First-principles data

AM05 predicts that Bi2AlS4I (C2/m) (biaxially strained by +1% in the (001) plane) has a theoretical smallest direct gap of 1.409 eV.